First-principles data

The C–vacancy complex in titanium (P6₃/mmc, hexagonal) (C coordinated by 6 Ti) was studied in RPBE on rescaled r2SCAN geometries (remark: not checked against measurements; a site further from the vacancy may bind it more), where its interstitial C–vacancy binding energy without zero-point correction (positive = attractive) equals -0.01 eV and its trapping energy of interstitial carbon at the vacancy (positive if trapping is favourable, including r2SCAN zero-point energy) equals -0.01 eV.
Within r2SCAN, C bound to the Ir vacancy in iridium monosilicide (Pnma, orthorhombic) (3 Si and 1 Ir around the carbon atom) (remark: not checked against measurements) is found to have an interstitial C–vacancy binding energy without zero-point correction (positive = attractive) of 0.52 eV and an interstitial C–vacancy binding energy including zero-point energy (positive = attractive) of 0.51 eV.
C trapped at a vacancy of Pt in PtAl2 (Fm-3m) (C next to 8 Al) was studied in r2SCAN (remark: not checked against measurements; a lower, broken-up form of the interstitial isn't counted), where its interstitial C–vacancy binding energy without zero-point correction (positive = attractive) equals 2.74 eV and its interstitial C–vacancy binding energy including zero-point energy (positive = attractive) equals 2.81 eV.
C trapped at a vacancy of Al in TiAl3 (I4/mmm) (the lowest of the inequivalent Al sites, C next to 2 Ti and 3 Al) was studied in r2SCAN+rVV10 on rescaled r2SCAN geometries (remark: not checked against measurements), where its interstitial C–vacancy binding energy without zero-point correction (positive = attractive) equals 0.54 eV and its trapping energy of interstitial carbon at the vacancy (positive if trapping is favourable, including r2SCAN zero-point energy) equals 0.55 eV.
Within PBEsol on rescaled r2SCAN geometries, C trapped at a vacancy in Pt (Fm-3m) (C next to 5 Pt) (remark: not checked against measurements; run without spin, though r2SCAN would give the crystal moments) is found to have an interstitial C–vacancy binding energy without zero-point correction (positive = attractive) of 0.40 eV and a trapping energy of interstitial carbon at the vacancy (positive if trapping is favourable, including r2SCAN zero-point energy) of 0.42 eV.
C bound to the Ru vacancy in ruthenium aluminide (Pm-3m, cubic) (2 Al and 3 Ru around the carbon atom) was studied in PBEsol on rescaled r2SCAN geometries (remark: not checked against measurements; a site further from the vacancy may bind it more), where its interstitial C–vacancy binding energy without zero-point correction (positive = attractive) equals -0.06 eV and its trapping energy of interstitial carbon at the vacancy (positive if trapping is favourable, including r2SCAN zero-point energy) equals -0.06 eV.
Within r2SCAN+rVV10 on rescaled r2SCAN geometries, C bound to the Os vacancy in OsAl intermetallic (Pm-3m, cubic) (2 Al and 3 Os around the carbon atom) (remark: not checked against measurements) is found to have an interstitial C–vacancy binding energy without zero-point correction (positive = attractive) of 0.25 eV and a trapping energy of interstitial carbon at the vacancy (positive if trapping is favourable, including r2SCAN zero-point energy) of 0.24 eV.
C trapped at a vacancy of Rh in RhAl (Pm-3m) (C next to 4 Al and 1 Rh) was studied in r2SCAN+rVV10 on rescaled r2SCAN geometries (remark: not checked against measurements), where its interstitial C–vacancy binding energy without zero-point correction (positive = attractive) equals 1.36 eV and its trapping energy of interstitial carbon at the vacancy (positive if trapping is favourable, including r2SCAN zero-point energy) equals 1.38 eV.
Within r2SCAN, C bound to the N vacancy in tantalum nitride (P-6m2, hexagonal) (C coordinated by 6 Ta) (remark: not checked against measurements) is found to have an interstitial C–vacancy binding energy without zero-point correction (positive = attractive) of 9.56 eV and an interstitial C–vacancy binding energy including zero-point energy (positive = attractive) of 9.60 eV.
Within r2SCAN+rVV10 on rescaled r2SCAN geometries, C bound to the Ni vacancy in dinickel silicide (Pnma, orthorhombic) (lowest-energy Ni site, C coordinated by 3 Ni and 3 Si) (remark: not checked against measurements) is found to have an interstitial C–vacancy binding energy without zero-point correction (positive = attractive) of 0.41 eV and a trapping energy of interstitial carbon at the vacancy (positive if trapping is favourable, including r2SCAN zero-point energy) of 0.44 eV.
Within r2SCAN, C bound to the Cu vacancy in copper dialuminide (I4/mcm, tetragonal) (C coordinated by 5 Al) (remark: not checked against measurements) is found to have an interstitial C–vacancy binding energy without zero-point correction (positive = attractive) of 0.41 eV and an interstitial C–vacancy binding energy including zero-point energy (positive = attractive) of 0.41 eV.